DFT results

We ran r2SCAN on substitutional Os on the Fe site (next to 8 Fe) in D03 GaFe₃ (space group Fm-3m, #225) (on 1 of 24 sublattice sites) and found that its ΔE_sub is 0.80 eV.

When a neutral missing Mn atom (site 2 of 5) in CoFeMn₁₄ (space group P4/mmm, #123) (supercell of 32 atoms) is calculated with r2SCAN (remark: doubtful: two programs disagree under PBEsol), the electronic density of states near the Fermi level (within about 0.4 eV) is 0.780 states/eV per atom, the spin polarization near EF is -39.92 %, the net μ_spin per cell is 107.7 μ_B and the maximum site-projected spin moment is 3.795 μ_B.

When a neutral missing Ga atom (4-fold site) in Ga₂NiRuLa (space group P4/nmm, #129) (30-atom supercell, elemental reference states) is calculated with BEEF-vdW (remark: doubtful: it includes the strain energy of another functional's geometry), the formation enthalpy is 1.37 eV.

When Ag₃AsSe₄ (space group Pmn2₁, #31) is calculated with HSE06, the calculated lowest direct band-gap energy E_dir is 0.763 eV.

When a neutral missing Li atom in YLiCs₂I₆ (space group Fm-3m, #225) (supercell of 40 atoms) is calculated with PBEsol (remark: doubtful), the net μ_spin per cell is 0.432 μ_B and the maximum site-projected spin moment is 0.032 μ_B.

We ran r2SCAN on a neutral Zn vacancy in Sr2ZnGa2 (space group C2/m) (30-atom cell, from the pure elements) and found that its formation enthalpy is 1.00 eV.

We ran r2SCAN on Zn₂Ca₂SrBaN₄ (space group Amm2, #38) and found that its polycrystalline transverse sound velocity is 2.669 km/s and its Debye temperature ΘD from the average sound velocity is 334.9 K.

We ran PBEsol on a neutral Ca vacancy (14-fold site) in Ca2PdAu3In2 (space group P3m1) (32-atom cell, from the pure elements) and found that its formation enthalpy is 3.15 eV.

We ran PBEsol on the neutral Pd self-interstitial in Al₆Pd₄Ca (space group P-6m2, #187) (33-atom supercell, elemental reference states) and found that its formation enthalpy is 0.30 eV.

We ran HSE06 on the (100) facet of Zn₂Ni₅As (space group I4/mmm, #139) (9.0 Å thick film) and found that its work function φ is 4.56 eV.

We ran PBEsol on TaBaNO₂ (space group Imma, #74) and found that its ΔHf is -2.52 eV/atom.

When substitutional S on the As site (site 3 of 5) in Al₄In₄As₅Sb₃ (space group Cm, #8) (on 1 of 10 sublattice sites) is calculated with r2SCAN (remark: doubtful), the ΔE_sub is 0.00 eV.